DFT results

## SbTe<sub>2</sub>I(0 0 1) (Pmma), 5.7-Å-thick slab
PBEsol results
E<sub>surf</sub>: 0.3 J/m^2

## Tl2BiAsCl8 (Immm, No. 71)
SevenNet-l3i5 (machine-learned potential) results
Γ-point frequency of the computational cell's topmost phonon branch: 251.4 cm^-1